Calculated properties

Q: What does rev-vdW-DF2 give for CCF$_{3}$ adsorbed on the Ir(100) surface?
A: The net charge of the adsorbed species by Bader analysis is -0.58 e, the work function change upon adsorption at one adsorbate per 1.19 nm² is 0.28 eV and the highest harmonic vibrational frequency of the adsorbate is 1147 cm-1.